Calculated properties

uncovered In0.5Ga0.5As(110) substrate, recoil ejection of As from the surface, kick along the outward normal to the As atom, which has 2 As-In and 1 As-Ga bonds to the surface and is outermost, 1.46 nm² cell at 0 K; r²SCAN molecular dynamics (remark: not checked against measurements); estimated final outward KE of ejected As following a recoil of 7.208 eV 0.51 eV; estimated final outward KE of ejected As following a recoil of 7.604 eV 1.19 eV